* Cd2Zn2SSe3 in Amm2: PET-MAD-S 1.6 (machine-learned potential) Hill shear modulus 21.57 GPa, Young's modulus E in the Hill approximation 57.44 GPa, maximum phonon frequency at Γ (simulation cell) 268.2 cm-1, Poisson's ratio from the Hill-averaged bulk and shear moduli 0.331, longitudinal wave speed cL in a polycrystal 4.042 km/s, polycrystalline shear wave velocity 2.030 km/s
* ordered AlAs₀.₂₅Sb₀.₇₅ in Amm2, no. 38: PET-MAD-S 1.6 (machine-learned potential) Hill shear modulus 29.12 GPa, Young's modulus E in the Hill approximation 74.06 GPa, Poisson's ratio from the Hill-averaged bulk and shear moduli 0.272, empirical-model Hv 4.397 GPa, longitudinal wave speed cL in a polycrystal 4.767 km/s, polycrystalline shear wave velocity 2.669 km/s